Q: What does B3LYP give for K3SbTe4 in I-43m?
A: The calculated highest occupied to lowest unoccupied eigenvalue gap is 1.488 eV.